Simulation summary

## RuTiW4Ta4 (#2)
rev-vdW-DF2 results
remark: doubtful: it includes the strain energy of another functional's geometry
energy of formation: -0.1 eV per atom

## AgSrGe3 (#107)
SevenNet-0 (machine-learned potential) results
energy of formation: -0.3 eV per atom